Calculated properties

Task: estimate the transition-state theory on HSE06-D3(BJ)//r²SCAN+rVV10 with a CCSD(T) cluster correction result for the etch step (*O)2SiF2 + FNO(g) → (*O)SiF3 + *ONO (FNO breaking the Si-O back bond) on F-terminated α-quartz SiO2(0001) (9.7 F/nm²) (periodic slab with a lateral area of 1.44 nm²) (remark: r2SCAN+rVV10 missed its lab check on barriers; a lower path may exist).
Answer: log10 of the rate of crossing the barrier in s⁻¹ (from the gas at 1 Torr, per free site, 25 °C) -12.6, log10 of the rate of crossing the barrier in s⁻¹ (from the gas at 1 Torr, per free site, 250 °C) -7.0, log10 of the rate of crossing the barrier in s⁻¹ (from the gas at 1 Torr, per free site, 600 °C) -3.8 and log10 of the rate constant of crossing the barrier in s⁻¹ (from the adsorbed state, 25 °C) -4.0

Q: What does PBEsol ΔSCF on r²SCAN+rVV10 geometries give for an F atom (in C5HF6O2, which has no bond to the surface; bonded to C; one of 6 alike) of reacted hexafluoroacetylacetone (enol) (split into C5HF6O2 (with no bond to the surface) and H (on N)) on amorphous Si2N2O with 1.7 NH2, 3.4 OH and 3.4 NH per nm² (adsorbate coverage of 0.85 per nm²) (remark: its lab check passed, but had no case like this; one small patch, and a learned potential made the glass; the surface is metastable, as it has a lower form; other products may be lower)?
A: The core-level F 1s binding energy (from the vacuum level of the adsorbate-free surface, calibrated to one measured line) is 692.48 eV.

Task: estimate the transition-state theory on r²SCAN+rVV10 result for the reaction O-H* + HfCl4 → O-HfCl3* + HCl at a full inhibitor layer of acetic acid (bound by AcOH + OH* → C2H3O2* + H2O; 3.9 per nm²), less one molecule per cell, on amorphous Ta2O5 with 4.7 OH/nm² (lateral cell area 1.27 nm², under 10 Pa of gas) (remark: not checked against measurements; one patch of a glass that a learned potential made; other bonds change too; the slab has a lower form; with estimated vibrations).
Answer: log10 of the net rate per site in s⁻¹, ignoring competing reactions (150 °C) 4.2, log10 of the net rate per site in s⁻¹, ignoring competing reactions (250 °C) 4.1 and log10 of the net rate per site in s⁻¹, ignoring competing reactions (350 °C) 4.1

Q: What does r2SCAN give for the surface monovacancy on fcc Rh(100) (unreconstructed surface) (remark: not checked against measurements; may include the magnetism of the slab's underside; uses lower magnetic states in which it wasn't relaxed)?
A: The formation energy (against the bulk) is 0.62 eV.

Q: What does r2SCAN give for an O atom (bonded to 1 In and 3 Zn; 3.16 Å from the defect) at an O vacancy holding one H (charge +1; as H on metal; the missing O was bonded to 1 In and 2 Zn; nearest metals In at 1.9 Å, Zn at 2.2 Å, Zn at 2.3 Å, Zn at 3.3 Å and In at 4.1 Å) in low-density a-InGaZnO4 model with ρ = 5.24 g·cm⁻³ (remark: not checked against measurements; a learned potential made the glass; includes a lasting rearrangement of the glass; without the cell's charged background, about 0.2 eV higher per unit of positive charge; with the core hole its sign may differ)?
A: The initial-state O 1s binding-energy shift (relative to its element's mean in the defect-free film) is 0.16 eV and the initial-state O 1s binding-energy shift (relative to the same atom without the defect) is 0.26 eV.

Q: What does r²SCAN-D4//ωB97X-D3(BJ) give for gas-phase SiHFBrI fragmenting into SiHFI and atomic bromine (remark: not checked against measurements)?
A: The bond dissociation energy at 0 K is 3.92 eV.

Q: What does PBEsol ΔSCF on r²SCAN+rVV10 geometries give for a Cl atom (in Cl2H2HfN; bonded to Hf; accepting an H bond from N; one of 2 alike) of the adsorbed product of the step N-HfCl3* + NH3 → N-HfCl2(NH2)* + HCl (earlier: HfCl4 binds at N-H and loses Cl as HCl) on β-Si3N4(0001) with 6.0 NH2 and 6.0 NH per nm² (coverage 0.67 per nm²) (remark: its lab check passed, but had no case like this; the product may have lower forms)?
A: The core-level Cl 2p3/2 binding energy (from the vacuum level of the adsorbate-free surface, calibrated to one measured line) is 201.64 eV.

Q: What does CCSD(T)//ωB97X-D3(BJ) give for gaseous As(OMe)3 (name: trimethoxyarsine) (remark: not checked against measurements)?
A: The vertical ionization energy is 9.72 eV and the adiabatic ionization energy is 9.02 eV.

Task: estimate the harmonic transition-state theory on RPBE//rev-vdW-DF2 result for the decomposition of C2H2* into CHC* and H* over Ni/Si-terminated NiSi(010) (lattice constants ordered b < a < c).
Answer: log10 of the forward rate constant in s⁻¹ (200 °C) -1.5, log10 of the forward rate constant in s⁻¹ (300 °C) 1.1, log10 of the forward rate constant in s⁻¹ (400 °C) 3.0, log10 of the backward rate constant in s⁻¹ (300 °C, per site at unit coverages) 6.5 and log10 of the reaction probability per collision from the gas (300 °C) 0.0

Task: estimate the r²SCAN+rVV10 result for Nb adatom on a free-standing h-BN monolayer with a 21.8° 5-7 grain boundary with B-B bonds (initial adsorption site, atom arriving from below).
Answer: Bader charge of Nb 0.70 e, Hirshfeld moment of Nb 2.63 μB, net spin moment 3 μB, shortest Nb-N distance 2.30 Å and shortest Nb-B distance 2.35 Å

Q: What does transition-state theory with Eckart tunneling on PBE0-D3(BJ)//ωB97X-D3(BJ) give for the oxidative addition reaction CuI + H2 → CuH2I in the gas phase (remark: the same calculation in ωB97M-V missed its lab check on rates; needs a change of spin, so may be far slower; may be far slower at low pressure; a path in another spin may be far faster)?
A: The log10 of the rate constant in cm³ molecule⁻¹ s⁻¹ (100 °C, triplet path, high-pressure limit) is -51.0, the log10 of the rate constant in cm³ molecule⁻¹ s⁻¹ (200 °C, triplet path, high-pressure limit) is -42.4, the log10 of the rate constant in cm³ molecule⁻¹ s⁻¹ (300 °C, triplet path, high-pressure limit) is -36.7 and the log10 of the rate constant in cm³ molecule⁻¹ s⁻¹ (400 °C, triplet path, high-pressure limit) is -32.7.

Q: What does LC-ωPBE give for a Si dangling bond (backed by two Si and one Ge) near the interface of nitrided SiO2 on Si0.75Ge0.25(110) strained to Si (0.6 Å into the Si0.75Ge0.25 from interface 1, total charge 0, reaction: Si• + H2 → Si-H + H) (remark: one path at one site in one model; the released atom ends up bonded, not free; an end point may not be fully relaxed; the same calculation in HSE06 missed its lab check)?
A: The energy of the initial state relative to the neutral dangling bond alone and H2 in the gas is 0.29 eV and the reaction energy from separated reactants to separated products is 0.96 eV.

Task: estimate the a collision-limit estimate on CCSD(T)//PBE0-D3(BJ) result for the gas-phase reaction Zn(acac)2 → Zn(acac) + acac (acac: acetylacetonato) (remark: not checked against measurements).
Answer: log10 of an upper bound on the high-pressure rate constant in s⁻¹ (200 °C) -26.5, log10 of an upper bound on the high-pressure rate constant in s⁻¹ (300 °C) -18.2 and log10 of an upper bound on the high-pressure rate constant in s⁻¹ (400 °C) -12.3

Task: estimate the scalar-relativistic r²SCAN result for a pair of neutral F and V atoms in vacuum (spin treatment: unrestricted, state: lowest found).
Answer: expectation value of S² (0.9 Å apart) 2.02, expectation value of S² (1 Å apart) 2.03, expectation value of S² (1.1 Å apart) 2.04, expectation value of S² (1.2 Å apart) 2.06, expectation value of S² (1.3 Å apart) 6.01 and expectation value of S² (1.4 Å apart) 6.01

Task: estimate the rev-vdW-DF2 result for Al(N(CH3)2)(Me-amd)* → Al(Me-amd)* + N(CH3)2* on the Al/Co-terminated CoAl(110) surface (Me-amd: N,N'-dimethylacetamidinate) (remark: this method puts whole depositions too far uphill).
Answer: reaction energy (each species adsorbed separately) 0.25 eV

Q: What does scalar-relativistic r²SCAN give for an isolated pair of neutral Be and V atoms (lowest electronic state found, positive if the V end is positive)?
A: The dipole moment (1.3 Å apart) is 2.84 D, the dipole moment (1.4 Å apart) is 3.17 D, the dipole moment (1.5 Å apart) is 3.72 D, the dipole moment (1.6 Å apart) is 3.68 D, the dipole moment (1.8 Å apart) is 3.38 D and the dipole moment (2 Å apart) is 1.79 D.

Q: What does RPBE on rescaled r²SCAN geometries give for a freestanding (111) thin film (t = 0.61 nm) of CoSi2 (Fm-3m) (conduction along [10-1] at 300 K, slab of 6 atomic layers cleaved to leave Si 0.77 Å above the underlying Co plane on each face, ordered array of 8.2 F adatoms per nm² on the upper face) (remark: not checked against measurements)?
A: The ballistic conductance per width is 4.36 G₀/nm, the ballistic conductance per cross-sectional area is 0.543 ×10¹⁵ S/m², the ratio to the bulk's ballistic conductance per area is 0.694, the ratio to the bulk's conductivity (at the same constant relaxation time) is 0.628 and the ratio to the clean film's ballistic conductance (along the same crystal direction) is 0.527.

Task: estimate the rev-vdW-DF2 result for Al(CH3)3 adsorbed on Ru(0001) precovered with 13.8 Al per nm² (1.02 nm² cell) (remark: an adsorbed state may be short-lived).
Answer: shortest bond from adsorbate Al to surface Al 3.06 Å and longest Al-C bond length within the adsorbate 2.00 Å

Task: estimate the B2GP-PLYP-D3(BJ)//ωB97X-D3(BJ) result for the polar dissociation of an isolated HfCl3Br molecule to HfCl3⁺ and Br⁻ by electron impact (remark: not checked against measurements).
Answer: thermochemical threshold energy at 0 K 9.13 eV

Q: What does r2SCAN give for an In atom (neighbours O at 1.99, 2.02, 2.09 and 2.16 Å; nearest metal In at 3.04 Å; 2.07 Å from the defect) at an O vacancy (charge +2; the missing O was bonded to 4 In; nearest metals In at 2.1 Å, In at 2.3 Å, In at 2.3 Å, In at 2.6 Å and Zn at 3.0 Å) in amorphous In-Zn oxide (In:Zn = 1:1) (remark: such values missed their lab check, which had only other elements; a learned potential made the glass)?
A: The quadrupole coupling C_Q of ¹¹⁵In is -397 MHz and the field-gradient asymmetry η is 0.38.

Task: estimate the B3LYP-D4/C-PCM with no outer waters result for the [Zn(C3H4N2)(H2O)5]²⁺ complex in water (octahedral, singlet, ligand bound by 1 ring N, protonated at ring N; ligand, in any protonation state: pyrazole).
Answer: O-H bond length of the most positive H 0.971 Å, zero-point energy 510.8 kJ/mol and coordination number of Zn 6

Q: What does LAK on r²SCAN geometries give for a Ga atom (bonded to 5 O; 3.31 Å from the defect) at interstitial H (charge -1; as H on metal; nearest metals Ga at 1.5 Å, Ga at 2.1 Å, In at 2.8 Å, Ga at 2.8 Å and In at 2.9 Å) in a-InGaO (In:Ga = 1:2) (remark: such values missed their lab check; a learned potential made the glass; usually not the lowest form at this charge; the sign means little, as η is near 1)?
A: The quadrupole coupling C_Q of ⁷¹Ga is 10.9 MHz.

Task: estimate the ωB97M-V//ωB97X-D3(BJ) result for the entrance-channel complex of the gas-phase WCl6 + AlH3 → WHCl5 + AlH2Cl exchange reaction (singlet spin state) (remark: not checked against measurements).
Answer: enthalpy at 298 K relative to the separated reactants -29.6 kJ/mol

Q: What does r2SCAN give for a freestanding (111) thin film (t = 1.86 nm) of Cu (Fm-3m) (9 atomic layers thick, top surface covered by an ordered oxygen overlayer at 9 atoms nm⁻², T = 300 K, current ∥ [1-21]) (remark: not checked against measurements; magnetic here, unlike the bulk, perhaps spuriously; functionals differ widely on its moments)?
A: The ballistic conductance per width (Fermi level shifted by -0.2 eV) is 21.0 G₀/nm, the ballistic conductance per width (Fermi level shifted by -0.1 eV) is 21.9 G₀/nm, the ballistic conductance per width (Fermi level shifted by +0.1 eV) is 20.3 G₀/nm and the ballistic conductance per width (Fermi level shifted by +0.2 eV) is 20.5 G₀/nm.

In experiments on CuGa2 (P4/mmm), a = 2.83, c = 5.839 Å (θ, tetragonal).
Task: estimate the PBEsol result for θ-CuGa2 (P4/mmm).
Answer: lattice constant a 2.8019 Å and lattice constant c 5.7466 Å

Task: estimate the r2SCAN result for diffusion of interstitial N in IrSi (Pnma) (N at the maximum of the energy profile for [010] diffusion, neighboring 2 Si).
Answer: Bader charge of N -1.92 e and Bader volume of N 10.9 Å³

Q: What does HSE06 ΔSCF on r²SCAN geometries give for an In atom (with a share of the trapped electrons; neighbours O at 2.10, 2.15, 2.15 and 2.18 Å; nearest metal In at 2.91 Å; 1.9 Å from the defect) at an O vacancy (charge 0; the missing O was bonded to 4 In; nearest metals In at 1.9 Å, In at 2.2 Å, In at 2.6 Å, In at 2.7 Å and Zn at 3.2 Å) in amorphous In-Ga-Zn-O (In:Ga:Zn = 2:1:1) (remark: not checked against measurements; a learned potential made the glass)?
A: The core-level In 3d binding-energy shift (relative to its element's mean in the defect-free film) is -0.48 eV.

Q: What does PBEsol ΔSCF on r²SCAN+rVV10 geometries give for a surface Al atom (bonded to 3 O, and to Cl of the adsorbate; 0.6 Å above the adsorbate-free surface's top heavy atom; one of 2 alike) beside reacted SiH2Cl2 (split into SiH2 (on O) and 2 × Cl (on Al)) on bare α-Al2O3(0001) (coverage 0.73 per nm²) (remark: its lab check passed, but had no case like this; its calibration, in a metal, may not carry over; other products may be lower)?
A: The core-level Al 2p3/2 binding energy (from the vacuum level of the adsorbate-free surface, calibrated to one measured line) is 78.32 eV.

Q: What does r2SCAN give for a freestanding NW (wire axis ∥ [10-10], D = 0.44 nm) of MoP (P-6m2) (6-atom Mo3P3 repeat unit) (remark: partly reconstructed from the ideal cut; magnetic here, unlike the bulk, perhaps spuriously)?
A: The mean change in bond length on relaxing from the ideal cut is -2.5 % and the largest distance between nuclei across the wire is 3.3 Å.

Task: estimate the r²SCAN-D4//ωB97X-D3(BJ) result for electron-impact dissociative attachment of ReO2F3 gas forming ReOF3 and O⁻ (remark: not checked against measurements).
Answer: thermochemical threshold energy at 0 K 4.67 eV

Task: estimate the scalar-relativistic r²SCAN result for an isolated pair of neutral Sc and Co atoms (lowest electronic state found).
Answer: highest occupied orbital energy (0.5 Å apart) -3.86 eV, highest occupied orbital energy (0.6 Å apart) -3.13 eV, highest occupied orbital energy (0.7 Å apart) -3.98 eV, highest occupied orbital energy (0.8 Å apart) -4.04 eV, highest occupied orbital energy (0.9 Å apart) -3.90 eV and highest occupied orbital energy (1 Å apart) -3.78 eV

Q: What does DLPNO-CCSD(T)/CBS//B3LYP-D4 plus ωB97M-V/SMD solvation with no outer waters and a literature proton hydration energy give for the aqueous equilibrium [Ga(C2H3N3)(H2O)5]³⁺ ⇌ [Ga(C2H3N3)(OH)(H2O)4]²⁺ + H⁺ (ligand, in any protonation state: 1,2,4-triazole) (remark: the same calculation in ωB97M-V/SMD missed its lab check; the method's mean absolute error on like measurements is 4.4 log units)?
A: The pKa at 25 °C is -2.9.